First-principles data

r²SCAN+D3(BJ) run on rhombohedral Zr2TiS3Se3 (R3), uniaxial [11-20] strain of -1% finished: energy relative to the unstrained structure = 0.953 meV atom⁻¹, σ_uniaxial (tensile > 0) = -1.245 GPa
PET-OMat-S+D3(BJ) (machine-learned potential) run on monoclinic bismuth tungsten oxide (C2/m), uniaxial [010] strain of -3% finished: energy relative to the unstrained structure = 13.00 meV atom⁻¹, σ_uniaxial (tensile > 0) = -9.822 GPa
PET-MAD-S 1.6 (machine-learned potential) run on orthorhombic RhSn2 (Cmce), uniaxial [100] strain of +1% finished: energy relative to the unstrained structure = 0.752 meV atom⁻¹, σ_uniaxial (tensile > 0) = 1.159 GPa
DFT (PBEsol) run on TaAsP (P2/c), -0.8% uniaxial strain along [010] (remark: doubtful: the k-mesh, or the interpolation on it, may be too coarse) finished: energy relative to the unstrained structure = 0.505 meV atom⁻¹, σ_uniaxial (tensile > 0) = -1.443 GPa
DFT (PBEsol) run on monoclinic Cu4ZnHgSn2Se6Te2 (Cm), +3% strain along the [010] axis, no transverse cell relaxation finished: energy relative to the unstrained structure = 5.920 meV atom⁻¹, σ_uniaxial (tensile > 0) = 2.625 GPa
SevenNet-0 (machine-learned potential) run on tetragonal NbMoAl6 (P4/mmm), -4.5% strain along the [001] axis, no transverse cell relaxation finished: energy relative to the unstrained structure = 23.11 meV atom⁻¹, σ_uniaxial (tensile > 0) = -11.64 GPa
PET-MAD-S 1.6 (machine-learned potential) run on Fr3KBr4 (Cmmm), +3% uniaxial strain along [010] finished: energy relative to the unstrained structure = 2.234 meV atom⁻¹, σ_uniaxial (tensile > 0) = 0.475 GPa
PET-OMat-S (machine-learned potential) run on Ti2Te3 (R-3), +1.5% biaxial strain in the (10-10) plane finished: energy relative to the unstrained structure = 3.175 meV atom⁻¹, direction-averaged in-plane stress σip (positive for tension) = 1.341 GPa
GFN1-xTB (tight binding) run on orthorhombic Si2CGe (Pmc2_1), (100) in-plane biaxial strain of -1.5%, no out-of-plane cell relaxation finished: energy relative to the unstrained structure = 7.267 meV atom⁻¹, direction-averaged in-plane stress σip (positive for tension) = -4.921 GPa
DFT (PBEsol) run on Sr3V2O8 (C2), -1.6% biaxial strain in the (001) plane finished: energy relative to the unstrained structure = 3.366 meV atom⁻¹, direction-averaged in-plane stress σip (positive for tension) = -2.246 GPa
PET-OMAD-S (machine-learned potential) run on In3Al2PSb4 (C2), -3% biaxial strain in the (001) plane finished: energy relative to the unstrained structure = 13.48 meV atom⁻¹, direction-averaged in-plane stress σip (positive for tension) = -2.417 GPa
rev-vdW-DF2 run on MgTeMoO6 (P21212), +3% biaxial strain in the (001) plane, other dimensions held finished: energy relative to the unstrained structure = 14.22 meV atom⁻¹, direction-averaged in-plane stress σip (positive for tension) = 5.726 GPa